{"compound": "GaAlO₃", "space_group": "R3c", "system": "-0.5% axial strain in the [11̄00] direction", "method": "MACE-MPA-0 (machine-learned potential)", "energy relative to the unstrained cell [meV/atom]": 0.235, "uniaxial stress, positive in tension [GPa]": -1.627}
{"compound": "BiAlO3", "space_group": "R3m", "system": "-2.4% biaxial strain in the (0001) plane", "method": "DFT-r2SCAN", "energy relative to the unstrained cell [meV/atom]": 17.52, "mean in-plane stress, positive in tension [GPa]": -10.55}
{"compound": "NaCuO", "space_group": "I4/mmm", "system": "-3.6% equibiaxial strain in (001), other strain components zero", "method": "SevenNet-0 (machine-learned potential)", "energy relative to the unstrained cell [meV/atom]": 17.39, "mean in-plane stress, positive in tension [GPa]": -5.449}
{"compound": "ScInGaN₃", "space_group": "Imm2", "system": "(001) in-plane biaxial strain of -2.4%", "method": "DFT-PBEsol", "energy relative to the unstrained cell [meV/atom]": 8.597, "mean in-plane stress, positive in tension [GPa]": -4.308}
{"compound": "BaSrHf2O6", "space_group": "P4/mmm", "system": "+4.5% shear strain between [001] and [110]", "method": "SevenNet-l3i5 (machine-learned potential)", "energy relative to the unstrained cell [meV/atom]": 7.567, "shear stress [GPa]": 3.719}
{"compound": "thortveitite-type Sc₂Si₂O₇", "system": "(001) in-plane biaxial strain of +1%", "method": "rigid-ion Morse (force field)", "energy relative to the unstrained cell [meV/atom]": 1.636, "mean in-plane stress, positive in tension [GPa]": 2.216}
{"compound": "wurtzite AlP", "system": "+3% axial strain in the [11̄00] direction", "method": "DFT-PBEsol", "energy relative to the unstrained cell [meV/atom]": 6.930, "uniaxial stress, positive in tension [GPa]": 3.592}
{"compound": "Fe5Co3", "space_group": "Cmmm", "system": "-0.75% biaxial strain in the (001) plane", "method": "MEAM (force field)", "energy relative to the unstrained cell [meV/atom]": 1.453, "mean in-plane stress, positive in tension [GPa]": -2.745}
{"compound": "perovskite-type RbNbO3", "space_group": "Amm2", "system": "-4.5% biaxial strain in the (001) plane", "method": "PET-OMat-S (machine-learned potential)", "energy relative to the unstrained cell [meV/atom]": 49.65, "mean in-plane stress, positive in tension [GPa]": -12.66}
{"compound": "ordered In₀.₇₅Al₀.₂₅N", "space_group": "C2/m", "system": "+1% axial strain in the [001] direction", "method": "DFT-PBEsol", "energy relative to the unstrained cell [meV/atom]": 0.730, "uniaxial stress, positive in tension [GPa]": 2.107}
{"compound": "In2Ga4As5Sb", "space_group": "P3m1", "system": "+2% uniaxial strain along [11-20], other dimensions held", "method": "DFT-PBE", "energy relative to the unstrained cell [meV/atom]": 3.129, "uniaxial stress, positive in tension [GPa]": 1.783}
{"compound": "Ga₃AlPAs₃", "space_group": "R3m", "system": "+2% equibiaxial strain in (0001), other strain components zero", "method": "GFN1-xTB (tight binding)", "energy relative to the unstrained cell [meV/atom]": 8.044, "mean in-plane stress, positive in tension [GPa]": 2.675}
{"compound": "CoPtNi2Si4", "space_group": "Pm", "system": "+2% biaxial strain in the (010) plane, other dimensions held", "method": "GFN1-xTB (tight binding)", "remark": "doubtful: it relaxed to a cell whose proportions differ from the given one's by over 8%", "energy relative to the unstrained cell [meV/atom]": 9.411, "mean in-plane stress, positive in tension [GPa]": 5.031}
{"compound": "ordered Sn₀.₁₂₅Si₀.₈₇₅C", "space_group": "R3m", "system": "(0001) in-plane biaxial strain of +0.5%", "method": "PET-OMat-S+D3(BJ) (machine-learned potential)", "energy relative to the unstrained cell [meV/atom]": 0.832, "mean in-plane stress, positive in tension [GPa]": 2.480}
{"compound": "Fe₃CoPd₄Ni₄", "space_group": "Pmm2", "system": "(001) in-plane biaxial strain of -0.8%", "method": "EAM (force field)", "energy relative to the unstrained cell [meV/atom]": 0.701, "mean in-plane stress, positive in tension [GPa]": -1.145}
{"compound": "ordered Sn₀.₈₇₅Si₀.₁₂₅", "space_group": "P3m1", "system": "+1.5% equibiaxial strain in (101̄0), other strain components zero", "method": "DFT-r2SCAN", "energy relative to the unstrained cell [meV/atom]": 5.137, "mean in-plane stress, positive in tension [GPa]": 1.565}
{"compound": "beta-BiI", "system": "+1% axial strain in the [100] direction", "method": "PBE+D3(BJ)", "energy relative to the unstrained cell [meV/atom]": 0.168, "uniaxial stress, positive in tension [GPa]": 0.131}
{"compound": "CoNbS4", "system": "sheet, +1.5% uniaxial strain along a shortest lattice vector", "method": "MACE-MPA-0+D3(BJ) (machine-learned potential)", "energy relative to the unstrained cell [meV/atom]": 2.300, "uniaxial stress, positive in tension [N/m]": 1.678}
{"compound": "InAlPSb", "space_group": "Pmm2", "system": "+0.75% biaxial strain in the (010) plane", "method": "DFT-PBE", "energy relative to the unstrained cell [meV/atom]": 0.875, "mean in-plane stress, positive in tension [GPa]": 0.820}
{"compound": "In₅AlN₄P₂", "space_group": "Cm", "system": "+2.4% axial strain in the [100] direction", "method": "DFT-PBE", "energy relative to the unstrained cell [meV/atom]": 3.559, "uniaxial stress, positive in tension [GPa]": 2.722}
{"compound": "MnCo₂Ni", "space_group": "Pmma", "system": "+1% axial strain in the [010] direction", "method": "MEAM (force field)", "energy relative to the unstrained cell [meV/atom]": 0.547, "uniaxial stress, positive in tension [GPa]": 1.576}
{"compound": "ordered Ge₀.₂₅Si₀.₇₅C", "space_group": "P3m1", "system": "-1.5% axial strain in the [0001] direction", "method": "PET-OMat-S+D3(BJ) (machine-learned potential)", "energy relative to the unstrained cell [meV/atom]": 4.010, "uniaxial stress, positive in tension [GPa]": -7.907}
{"compound": "ordered InP₀.₂As₀.₈", "space_group": "I4̄", "system": "(001) in-plane biaxial strain of +2%", "method": "SevenNet-0 (machine-learned potential)", "energy relative to the unstrained cell [meV/atom]": 4.136, "mean in-plane stress, positive in tension [GPa]": 1.105}
{"compound": "TlBiS₂", "space_group": "R3̄m", "system": "(0001) in-plane biaxial strain of -0.75%", "method": "DFT-PBE", "energy relative to the unstrained cell [meV/atom]": 0.765, "mean in-plane stress, positive in tension [GPa]": -0.558}
{"compound": "WPtPd", "space_group": "Imm2", "system": "(001) in-plane biaxial strain of -2.4%", "method": "PET-OMAD-S (machine-learned potential)", "energy relative to the unstrained cell [meV/atom]": 30.26, "mean in-plane stress, positive in tension [GPa]": -13.99}
{"compound": "Pt₃NiSi₄", "space_group": "Pm", "system": "(001) in-plane biaxial strain of +3%", "method": "PET-OMat-S (machine-learned potential)", "energy relative to the unstrained cell [meV/atom]": 19.13, "mean in-plane stress, positive in tension [GPa]": 6.600}
{"compound": "BaAuInAs₂", "space_group": "P3m1", "system": "uniaxial [0001] strain of +3%, laterally clamped", "method": "rev-vdW-DF2", "energy relative to the unstrained cell [meV/atom]": 4.946, "uniaxial stress, positive in tension [GPa]": 1.926}
{"compound": "Nb₅N₆", "space_group": "P6₃/mcm", "system": "(101̄0) in-plane biaxial strain of -1%", "method": "PET-MAD-S 1.6 (machine-learned potential)", "energy relative to the unstrained cell [meV/atom]": 3.525, "mean in-plane stress, positive in tension [GPa]": -5.200}
{"compound": "anti-Ruddlesden-Popper Sr₄Sb₂O", "space_group": "I4/mmm", "system": "shear strain of +2.25% between the [100] and [001] directions", "method": "vdW-DF2", "energy relative to the unstrained cell [meV/atom]": 1.199, "shear stress [GPa]": 0.552}
{"compound": "ZrTe₂", "system": "2D sheet, uniaxial strain of +0.5% parallel to the shortest primitive vector", "method": "CHGNet 0.3.0 (machine-learned potential)", "energy relative to the unstrained cell [meV/atom]": 0.035, "uniaxial stress, positive in tension [N/m]": 0.051}
{"compound": "LiBaBi", "space_group": "P6̄2m", "system": "+1% axial strain in the [0001] direction", "method": "SevenNet-0 (machine-learned potential)", "energy relative to the unstrained cell [meV/atom]": 0.374, "uniaxial stress, positive in tension [GPa]": 0.348}
{"compound": "ordered Ga₀.₇₅Al₀.₂₅As", "space_group": "P3m1", "system": "+1.2% axial strain in the [0001] direction", "method": "DFT-PBEsol", "energy relative to the unstrained cell [meV/atom]": 1.392, "uniaxial stress, positive in tension [GPa]": 1.635}